Q: What does rev-vdW-DF2 give for the reaction Ru(acac)3* → Ru(acac)2* + acac* on Ru(10-15) precovered with 5.9 CO per nm² (1.69 nm² cell, acac: acetylacetonate)?
A: The d_TS(Ru-O), breaking bond is 2.80 Å, the transition-state imaginary-mode wavenumber with immobile slab atoms, sign dropped is 67 1/cm, the net charge on the adsorbate at the saddle point (Bader partitioning) is -1.01 e and the zero-point energy correction to the forward activation energy is 0.02 eV.